harmonic transition-state theory on RPBE//rev-vdW-DF2 gives the reaction AlH(dmap)* → AlH* + dmap* on Cu(111) (dmap: 1-dimethylamino-2-propoxide) (remark: the saddle has no imaginary mode on a rigid slab; DFT didn't follow the whole path) a decadic logarithm of the forward rate coefficient in s⁻¹ at 200 °C of -11.7, a decadic logarithm of the forward rate coefficient in s⁻¹ at 300 °C of -7.4, a decadic logarithm of the forward rate coefficient in s⁻¹ at 400 °C of -4.4 and a 300 °C reverse rate constant per site at unit coverages, log10(k/s⁻¹) of 10.3.
DFT (r2SCAN) gives the P63mc phase of ZnO incorporating 1.2×10²¹ Nb atoms per cm³ in place of 2.78% of its Zn atoms (periodic array of neutral dopants, at the undoped r2SCAN lattice, site symmetry m, no spin-orbit coupling) (remark: not checked against measurements; another form is close in energy, and other methods may prefer it; dopant states pin the Fermi level, so the carrier count is an estimate) a mean energy of the lowest majority-spin Nb d level in the conduction band (above the valence band edge) of 2.45 eV, a bottom of the lowest majority-spin Nb d level in the conduction band (above the valence band edge) of 2.33 eV, a top of the lowest majority-spin Nb d level in the conduction band (above the valence band edge) of 2.58 eV, an occupation of the lowest conduction-band Nb d level in the majority spin channel of 86 % and a share on Nb of the lowest majority-spin Nb d level in the conduction band of 76 %.
r²SCAN + transition-state theory with r²SCAN vibrations predicts that a vacant Os site (VOs) in Al3Os2 in I4/mmm (remark: this method missed its lab check on diffusion in compounds; a lower path may exist; uses lower magnetic states in which it wasn't relaxed) has a log10 D_defect (cm²/s) at 300 °C, in-plane (⊥ c) of -25.6.
r²SCAN+rVV10 predicts that anatase TiO2 with 1 N for O and 1 F for O in 16 formula units (lowest arrangement found, stress-free, space group Pmm2) (remark: not checked against measurements) has an average Ti–ligand bond length of 1.946 Å and a Ti-site ECoN of 5.9.
LAK on r²SCAN geometries gives an O atom (bonded to 1 In and 2 Zn; 3.73 Å from the defect) at interstitial H (charge -1; as a hydroxyl; nearest metals Zn at 2.4 Å, Zn at 2.5 Å, In at 2.6 Å, In at 2.6 Å and In at 2.8 Å) in amorphous indium zinc oxide with an atomic In:Zn ratio of 1:2 (remark: such values missed their lab check; a learned potential made the glass; it may ionize in a larger cell; metals trap two of the electrons, and in HSE06 such forms are almost never as stable as charge +1; includes a lasting rearrangement of the glass) a NQCC C_Q for ¹⁷O of 3.48 MHz.
DFT (r2SCAN) predicts that wurtzite-structure ZnO with 8.33% of its cation sites occupied by Be ((0001) growth plane, -3% biaxial strain, disorder represented by a single quasi-random Zn44Be4O48 supercell) (remark: not checked against measurements) has a vL along c at constant D of 7.20 km s⁻¹.
LAK on r²SCAN geometries predicts that an O atom (bonded to 1 Ga and 3 Zn; to 1 Ga and 2 Zn without the defect; 3.89 Å from the defect) at interstitial H (charge +1; as a hydroxyl; nearest metals Zn at 2.3 Å, Zn at 2.3 Å, Zn at 2.5 Å, In at 2.6 Å and Ga at 2.9 Å) in amorphous InGaZnO4 (remark: such values missed their lab check; a learned potential made the glass) has a NQCC C_Q for ¹⁷O of 3.33 MHz.
harmonic transition-state theory on optB88-vdW//rev-vdW-DF2 predicts that decomposition of adsorbed AlH(CH3)2F to adsorbed AlH(CH3)F and adsorbed CH3 on Al/Ir-terminated IrAl(110) (remark: the same calculation in rev-vdW-DF2 missed its lab check on barriers; a bond is so stretched that an adsorbate may be little more than its pieces) has a decadic logarithm of the forward rate coefficient in s⁻¹ at 200 °C of 11.0, a decadic logarithm of the forward rate coefficient in s⁻¹ at 300 °C of 11.4, a decadic logarithm of the forward rate coefficient in s⁻¹ at 400 °C of 11.7 and a 300 °C reverse rate constant per site at unit coverages, log10(k/s⁻¹) of 6.8.
PBE0-D3(BJ)//ωB97X-D3(BJ) gives the gas-phase dissociation GeF3I → GeF2I + F (remark: not checked against measurements) a bond dissociation energy (BDE) at 0 K of 4.91 eV.
DD-PBE0 on HSE06 geometries gives B incorporated on the Si sublattice (BSi) in beta-N4Si3 in P6_3/m (charge 0, spin 1/2, about Cs symmetry, nucleus: Si with 4 N at 1.73 to 1.76 Å, 3.25 Å from the atom with the most spin, mean of 2 alike) a site spin magnetisation (Voronoi-cell integration) of 0.000 electrons.
r²SCAN+rVV10 predicts that hexafluorobutadiene adsorbed on bare RuAl(110) (coverage 1.00 per nm², reacted: split into 3 × F (on Al and Ru) and C4F3 (on Al and Ru), 3 C-F bonds opened) (remark: this method missed its lab check; other products may be lower) has an E_ads for reactive adsorption from the gas phase (negative if exothermic) of -6.18 eV.
r²SCAN + T-matrix and Boltzmann transport predicts that Sn incorporated on the C sublattice (SnC) in 4H-CSi in P6_3mc (polytype 4H, site C_h, q = +2, N_def = 1E20 cm^-3, carrier scattering excluded, direction-averaged) (remark: this method missed its lab check on dopants that give free carriers; the defect's scattering is probably a little low; rough, as its electronic state depends on the k-points) has a relative reduction in κph (300 K) of 76 % and an added lattice thermal resistivity Δ(1/κL) at 300 K of 7.3 m K/kW.
r²SCAN + Landauer transport predicts that the θ-CuAl2(110) homojunction with Al/Al2 terminations and an interfacial C coverage of 8.2 atoms nm⁻² (bottom layer named first, in-plane close-packed directions parallel) (remark: this method missed its lab check on sharp joins of pure metals; an idealized interface; a lower structure may exist) has a RA product of 2.87 fΩ m², an average electron reflection coefficient of 71.9 % and an area-normalised Landauer conductance, G/A of 0.2510 ×10¹⁵ S/m².
r²SCAN+rVV10 gives the etch step *AlF3 + *O + HF(g) + HF(g) → *AlF3-F + *O-H + HF(g) (HF splitting its H-F bond over AlF3 and O, with a second HF as the proton's relay) on fluorinated α-Al2O3(1-102), with 8.2 terminal F and 8.2 bridging F per nm² (periodic surface cell, 1.22 nm² in area) (remark: the surface is metastable, as it has a lower form) a d_Al-F (new bond, product) of 1.82 Å and a d_O-H (new bond, product) of 1.00 Å.
PBE0-D3(BJ) predicts that the gas-phase reaction InCl2(O2CH) → InCl2 + O2CH (remark: not checked against measurements) has a BDE_298 of 367.6 kJ mol⁻¹ and an entropy of reaction at 298 K and 1 bar of 185 J/(mol K).
PBEsol on r²SCAN+rVV10 geometries gives a shorted capacitor of polar (Pca21) Hf0.5Zr0.5O2 (001) between Mo(110) electrodes (10 cation planes thick, ordered alloy, bcc Mo strained to fit the film, abrupt single-domain model, polarization counted from cubic fluorite) (remark: the same calculation in HSE06 missed its lab check) an n-type Schottky barrier with polarisation pointing away from the interface of 1.40 eV, a conduction-band offset from the electrode Fermi level (P toward the interface) of 1.21 eV, a hole SBH at the interface on the tail side of the polarization vector of 2.64 eV and a Schottky barrier for holes ΦBp (P toward the contact) of 2.82 eV.
PBE0-D3(BJ) on r²SCAN+rVV10 geometries predicts that one CO2 molecule in organosilica glass (SiCOH) with Si:CH3 = 3:1 (model composition Si30C10O55H30) (guest in the most stable position of one cell, its centre 3 Å from the nearest atom of the empty glass, nearest guest–host pair O–H at 2.72 Å) (remark: not checked against measurements; the glass is a bond-switching model) has a solution energy E_sol (gas-phase reference, negative = bound) of -0.36 eV.
hybrid DFT (HSE06) gives wurtzite AlN co-doped with Ti on 2.08% of cation sites and C on 2.08% of anion sites (0 GPa, Al47TiCN47 quasirandom supercell, single configuration) (remark: the same calculation in r2SCAN+rVV10 missed its lab check) a high-frequency relative permittivity ε∞ perpendicular to c of 4.22 and a high-frequency dielectric constant parallel to the c axis of 4.48.
r²SCAN-D4//ωB97X-D3(BJ) predicts that the gas-phase dissociative electron attachment e⁻ + Hf(MeCp)2Me → Hf(MeCp)2 + CH3⁻ (remark: not checked against measurements; a ground state's spin is unsure) has a 0 K thermochemical limit for the reaction of 3.19 eV.
r²SCAN+rVV10 predicts that tetragonal P42/nmc Hf0.5Zr0.5O2 with Fe substituting 12.5% of the cation sites and charge-compensating vacancies on 3.12% of the O sites (0 GPa, Hf14Zr14Fe4O62 quasirandom supercell, single configuration) (remark: not checked against measurements; the tetragonal cell is distorted, and is tetragonal only on average) has a B_VRH of 217 GPa and a GH of 85 GPa.
hybrid DFT (HSE06) predicts that the Si-N pair (SiC–NC) in cubic diamond (C) (minimum-energy configuration at every charge state) has a Fermi level above EV at which the stable charge state changes between +1 and 0, for a hydrostatic volume change of -1.5% of 3.561 eV, a Fermi level above EV at which the stable charge state changes between +1 and 0, for a hydrostatic volume change of +1.5% of 3.396 eV, a (+1/0) transition level above the valence band maximum under -2% biaxial (001) in-plane strain, for the lowest-energy orientation of 3.332 eV, a (+1/0) transition level above the valence band maximum under +2% biaxial (001) in-plane strain, for the lowest-energy orientation of 2.938 eV, a defect level E(+1/0) − Ev in the most stable orientation, uniaxially stressed along [110] to -1% strain of 3.415 eV and a defect level E(+1/0) − Ev in the most stable orientation, uniaxially stressed along [110] to +1% strain of 3.265 eV.
hybrid DFT (HSE06) predicts that wz-AlN:Li,Hf with 4.17% Li and 8.33% Hf as percentages of all cation sites (0 GPa, Al42Hf4Li2N48 quasirandom supercell, single configuration) (remark: this method missed its lab check) has a calculated band-gap energy (counting any defect levels) of 4.3 eV.
r²SCAN-D4//ωB97X-D3(BJ) predicts that the SiO(OH) + Cl⁻ channel of DEA to gaseous SiOCl(OH) (remark: not checked against measurements) has a 0 K thermochemical limit for the reaction of 0.84 eV.
transition-state theory on rev-vdW-DF2//r²SCAN+rVV10 predicts that the reaction iPrOH → OiPr* + H* (by O-H scission; iPrOH = isopropanol) on clean Mo(110) (surface cell area 1.12 nm², p = 10 Pa) (remark: this method missed its lab check on sticking probabilities) has a log10 of the net rate per site in s⁻¹ at 150 °C, ignoring competing reactions of 4.5, a log10 of the net rate per site in s⁻¹ at 250 °C, ignoring competing reactions of 4.5, a log10 of the net rate per site in s⁻¹ at 350 °C, ignoring competing reactions of 4.4 and a log10 of the net rate per site in s⁻¹ at 450 °C, ignoring competing reactions of 4.4.